SrPu3Br8 (R-3m) was studied in r2SCAN+rVV10, where its first-neighbor distance r(Pu–Br) equals 3.01 Å and its first-neighbor distance r(Sr–Br) equals 3.04 Å.
PaSeBr (Pmmn) was studied in r2SCAN+rVV10, where its first-neighbor distance r(Pa–Se) equals 2.83 Å and its first-neighbor distance r(Pa–Br) equals 2.88 Å.
NaGa2UBr8 (P2/m) was studied in r2SCAN+rVV10, where its first-neighbor distance r(U–Br) equals 2.69 Å, its first-neighbor distance r(Ga–Br) equals 2.71 Å and its first-neighbor distance r(Na–Br) equals 2.95 Å.
BaAg2S2 (P-3m1) was studied in DFT (r2SCAN), where its first-neighbor distance r(Ag–S) equals 2.66 Å and its first-neighbor distance r(Ba–S) equals 3.14 Å.
Within r2SCAN+rVV10, Cu2HgGeTe3S (Cm) is found to have a first-neighbor distance r(Cu–S) of 2.26 Å, a first-neighbor distance r(Ge–S) of 2.29 Å, a first-neighbor distance r(Cu–Te) of 2.55 Å and a first-neighbor distance r(Hg–S) of 2.66 Å.
InPaI6 (C2/m) was studied in r2SCAN+rVV10, where its first-neighbor distance r(Pa–I) equals 2.93 Å and its first-neighbor distance r(In–I) equals 3.32 Å.
Within DFT (r2SCAN), tetragonal strontium stannate (I4/mcm) is found to have a first-neighbor distance r(Sn–O) of 2.05 Å and a first-neighbor distance r(Sr–O) of 2.60 Å.
RbTaOBr4 (C2) was studied in r2SCAN+rVV10, where its first-neighbor distance r(Ta–O) equals 1.83 Å, its first-neighbor distance r(Ta–Br) equals 2.54 Å and its first-neighbor distance r(Rb–Br) equals 3.39 Å.
Ba3FeO5 (Pnma) was studied in DFT (r2SCAN), where its first-neighbor distance r(Fe–O) equals 1.76 Å and its first-neighbor distance r(Ba–O) equals 2.57 Å.
Within DFT (r2SCAN), SrGe4O9 (P321) is found to have a first-neighbor distance r(Ge–O) of 1.74 Å and a first-neighbor distance r(Sr–O) of 2.61 Å.
Within DFT (r2SCAN), Cu2ZnO4 (Fd-3m) is found to have a first-neighbor distance r(Zn–O) of 1.95 Å and a first-neighbor distance r(Cu–O) of 1.98 Å.
Within r2SCAN+U, Ba2FeWO6 (Immm) is found to have a first-neighbor distance r(W–O) of 1.93 Å, a first-neighbor distance r(Fe–O) of 2.13 Å and a first-neighbor distance r(Ba–O) of 2.86 Å.
Sc5Ti3N8 (R-3m) was studied in DFT (r2SCAN), where its first-neighbor distance r(Ti–N) equals 2.15 Å and its first-neighbor distance r(Sc–N) equals 2.19 Å.
Within r2SCAN+rVV10, ordered Mg0.5Hg0.25Zn0.25Se (I-42m) is found to have a first-neighbor distance r(Zn–Se) of 2.45 Å, a first-neighbor distance r(Mg–Se) of 2.56 Å and a first-neighbor distance r(Hg–Se) of 2.67 Å.
tetragonal MnFeAs was studied in DFT (r2SCAN), where its first-neighbor distance r(Mn–As) equals 2.50 Å and its first-neighbor distance r(Fe–As) equals 2.52 Å.
Within r2SCAN+rVV10, Li2IBr·2H2O (Pmm2) is found to have a first-neighbor distance r(O–H) of 0.98 Å, a first-neighbor distance r(Li–O) of 2.02 Å, a first-neighbor distance r(H–I) of 2.50 Å and a first-neighbor distance r(H–Br) of 2.52 Å.
AcHICl (R3m) was studied in r2SCAN+rVV10, where its first-neighbor distance r(Ac–H) equals 2.49 Å, its first-neighbor distance r(Ac–Cl) equals 3.02 Å and its first-neighbor distance r(H–I) equals 3.35 Å.
Within DFT (r2SCAN), UAl2 (Fd-3m) is found to have a nearest-neighbour spacing d(Al–Al) of 2.75 Å and a first-neighbor distance r(U–Al) of 3.23 Å.
Ca2CuZn (R3m) was studied in r2SCAN+rVV10, where its first-neighbor distance r(Cu–Zn) equals 2.43 Å, its first-neighbor distance r(Ca–Cu) equals 3.08 Å and its first-neighbor distance r(Ca–Zn) equals 3.08 Å.
Within DFT (r2SCAN), Cr3Si-type V3As is found to have a nearest-neighbour spacing d(V–V) of 2.35 Å and a first-neighbor distance r(V–As) of 2.63 Å.
Within r2SCAN+rVV10, AlO(OH) (Cmc21) is found to have a first-neighbor distance r(O–H) of 0.99 Å and a first-neighbor distance r(Al–O) of 1.88 Å.
Within r2SCAN+rVV10, Sr2CuSi (R3m) is found to have a first-neighbor distance r(Cu–Si) of 2.43 Å, a first-neighbor distance r(Sr–Cu) of 3.20 Å and a first-neighbor distance r(Sr–Si) of 3.20 Å.
CuMg4O5 (C2/m) was studied in DFT (r2SCAN), where its first-neighbor distance r(Cu–O) equals 1.97 Å and its first-neighbor distance r(Mg–O) equals 2.02 Å.
Sc4HfN5 (Immm) was studied in DFT (r2SCAN), where its first-neighbor distance r(Hf–N) equals 2.22 Å and its first-neighbor distance r(Sc–N) equals 2.23 Å.